DFT results

When the aluminum interstitial in Fe2Pd in Fd-3m is calculated with r2SCAN, the V(host + one Al atom) − V(host) is 23.5 Å^3 and the change in total magnetization of the cell upon insertion of one Al atom is -0.31 Bohr magnetons.
When interstitial Al in Ga2SiTe in I-42d is calculated with r2SCAN+rVV10 (remark: with one Ga atom pushed out of its site), the V(host + one Al atom) − V(host) is 23.0 Å^3.
We ran r2SCAN+rVV10 on the aluminum interstitial in Hg4BeSe5 in I-4 (remark: with one Hg atom pushed out of its site) and found that its V(host + one Al atom) − V(host) is 26.9 Å^3.
When the aluminum interstitial in orthorhombic magnesium tin nitride is calculated with r2SCAN, the V(host + one Al atom) − V(host) is 26.6 Å^3 and the change in total magnetization of the cell upon insertion of one Al atom is 0.00 Bohr magnetons.
We ran r2SCAN on the aluminum interstitial in Mn5Si3-type Zr5Si3 in P63/mcm and found that its V(host + one Al atom) − V(host) is 16.0 Å^3 and its change in total magnetization of the cell upon insertion of one Al atom is 0.00 Bohr magnetons.